First-principles data

| crystal | space group | case | experimental value | theory | remark | CBM depth below vacuum [eV] |
|---|---|---|---|---|---|---|
| CsO₂Sb | C2/c | (001)-oriented surface, 4.7 Å film | - | BLYP+D3 | - | 1.47 |
| AsGa₃NP | Cm | (010)-oriented surface, 5.5 Å film | - | r2SCAN+D3(BJ) | - | 4.53 |
| ordered In₀.₂₅Ga₀.₇₅As | Cm | (010)-oriented surface, 8.3 Å film | - | PBEsol | - | 3.78 |
| ZnTe | - | (10-10) film, about 11 Å thick, with Se for the outermost Te | - | PBE+D3 | - | 3.60 |
| Hg₂MgS₂Se | I4̄m2 | (100)-oriented surface, 8.4 Å film | - | PW91 | - | 4.59 |
| Hg3S2Te | P3m1 | (11-20) surface, 4.4 Å film | - | PBE+D3(BJ) | - | 4.07 |
| ordered In₀.₅Al₀.₅N | R3m | (112̄0)-oriented surface, 8.3 Å film | - | PBEsol | - | 4.37 |
| ordered Sn₀.₂₅Ge₀.₇₅ | P3m1 | (112̄0)-oriented surface, 6.2 Å film, hydrogen-capped | - | PBE | - | 3.17 |
| Se₈Sn₃Zr | P3̄m1 | 2D slab, 2 layers | - | LDA | - | 5.99 |
| Ga₃In₃S₂Se₄ | Cm | 2D slab, 1 layer | - | PBE+D3(BJ) | doubtful | 4.23 |
| WSTe | R3m | sheet, 1 layer | - | r2SCAN+rVV10 | doubtful | 4.52 |
| GaInMgO₄ | R3m | (112̄0)-oriented surface, 8.4 Å film | - | LDA | - | 4.45 |
| O₄TaY | P2/c | (010)-oriented surface, 5.4 Å film | - | PBEsol | - | 2.77 |
| MoS₂ | - | 2D slab | - | LAK | - | 4.19 |
| MgO₆V₂ | C2/m | (110)-oriented surface, 9.8 Å film | - | PBEsol | - | 4.97 |
| AlCu₂InO₄ | P3̄m1 | (112̄0)-oriented surface, 6.2 Å film | - | HSEsol | - | 3.88 |
| C₂Mg | I4/mmm | (001)-oriented surface, 14.1 Å film | - | PBE | - | 4.53 |
| orthorhombic GeN₂Zn | - | (100)-oriented surface, 8.1 Å film | - | PBEsol | - | 4.49 |
| AsBrPt | P3m1 | 2D slab, 1 layer | - | PBE | doubtful | 4.24 |
| zinc-blende AsGa | - | (110)-oriented surface, 4.0 Å film | electron affinity 4.07 eV (single crystal, (110) face, photoelectric threshold minus gap) | r2SCAN | - | 3.62 |
| HgMg₂SeTe₂ | Imm2 | (100)-oriented surface, 9.0 Å film | - | HSE06@PBE | - | 3.67 |
| CdZnCl4 | C2/m | sheet, 2 layers | - | HSE06@PBE | - | 3.57 |
| YNbO4 | P21 | (100) surface, 10.2 Å film | - | vdW-DF-C09 | - | 4.05 |
| Bi₂O₂Te | I4/mmm | (101)-oriented surface, 3.8 Å film | - | PBEsol | - | 3.78 |